{"compound": "isolated slab with 5 metal-atom layers built from bulk antipolar Pbca HfO₂ in the (010) orientation", "system": "indexed on a 10.0 × 5.2 × 5.0 Å cell, bare", "method": "r2SCAN+rVV10", "remark": "not checked against measurements; the k-mesh can miss a band edge", "mean ionization potential (IP) of the top and bottom surfaces [eV]": 8.32, "EA (average of both surfaces) [eV]": 4.30, "theoretical band gap (counting any surface states) [eV]": 4.02}
{"compound": "freestanding (101)-oriented ZrO₂ thin film 6 cation layers thick, cut from the ferroelectric orthorhombic Pca2_1 phase", "system": "polar axis c, with 3 H2O taken up on each face and 1 × (H⁺ taken off on the positive face and H⁺ added on the negative face) per 37 Å² cell", "method": "one-shot HSE06 on r2SCAN+rVV10 orbitals and geometries", "remark": "this method missed its lab check; sensitive to the arrangement of H; the k-mesh can miss a band edge", "ionisation energy from the bulk band edge (polarisation's positive face) [eV]": 7.46, "bulk-referenced IP on the negative side of the polarization [eV]": 6.21}
{"compound": "freestanding (101)-oriented Hf₀.₅Zr₀.₅O₂ thin film 8 cation layers thick, cut from the ferroelectric orthorhombic Pca2_1 phase", "system": "polar axis c, Hf and Zr in alternate planes, with 4 H2O taken up on each face and 1 × (H⁺ taken off on the positive face and H⁺ added on the negative face) per 37 Å² cell", "method": "r2SCAN+rVV10", "remark": "not checked against measurements; some molecules are loosely bound and turn easily; sensitive to the arrangement of H; the k-mesh can miss a band edge", "IE (positive polar face) [eV]": 6.03, "IP (P⁻ surface) [eV]": 4.70}